evGW0@r2SCAN gives CsLiMnTe₂ (space group I-4m2) (remark: not the ground state) a computed band gap of 3.00 eV.
HSE06 predicts that BaAu2AgZn2 (space group P-3m1) (remark: doubtful: it includes the strain energy of another functional's geometry) has a formation energy of -0.40 eV/atom.
optB88-vdW gives YAu2Si2 (space group I4/mmm) a density of states within about 0.2 eV of the Fermi level of 0.240 states/eV per atom.
HSE06 predicts that Ti2PtPdCu2Al2 (space group P-4m2) has a density of states within about 0.2 eV of the Fermi level of 0.272 states/eV per atom.